Computed values

| compound | case | theory | remark | result |
|---|---|---|---|---|
| gas-phase abstraction Ni(tmeda)Cl2 + CH3 → Ni(CH3N(CH3)CH2CHN(CH3)CH3)Cl2 + CH4 | tmeda: tetramethylethylenediamine | ωB97X-D3(BJ) | - | C-H distance (new bond in the second product) 1.10 Å; C-H Mayer bond order (new bond in the second product) 1.00; Hirshfeld charge on the C in the second product -0.17 e |
| CH2CHCH2* + O* -> CH2CCH2* + OH* on Cu (111) | - | rev-vdW-DF2 | - | C-H distance in the transition state (breaking bond) 1.48 Å; H-O distance in the transition state (forming bond) 1.22 Å; magnitude of the transition state's imaginary frequency (rigid slab) 1441 cm-1; net Bader charge on the adsorbate in the transition state -1.11 e; zero-point correction to the forward barrier -0.17 eV |
| oxygen vacancy with incorporated fluorine near the interface between amorphous Al2O3 and the amorphous InGaZnO4 beneath it | depth in a-InGaZnO4 = 2.5 Å, relative to interface 2 | hybrid DFT (HSE06) | one site in one model; a nearby site is lower; a lower state of another sort isn't counted; not checked against measurements | binding energy (positive if bound) relative to a free F atom (charge +1 before and after) 5.89 eV |
| Ti(CH3)Cl3* → TiCl3* + CH3* step on the Al-terminated (110) facet of γ-TiAl | - | rev-vdW-DF2 | - | Ti-C distance in the transition state (breaking bond) 3.58 Å; magnitude of the transition state's imaginary frequency (rigid slab) 47 cm-1; net Bader charge on the adsorbate in the transition state -1.87 e; zero-point correction to the forward barrier -0.05 eV |